Task: estimate the PET-MAD, on structures that it relaxed and DFT didn't result for the (210) surface of CoB [Pnma] (remark: on (210), with the saddle 0.42 eV below the gas).
Answer: barrier to splitting gaseous H2 by a learned potential, which relaxed the structures 0.00 eV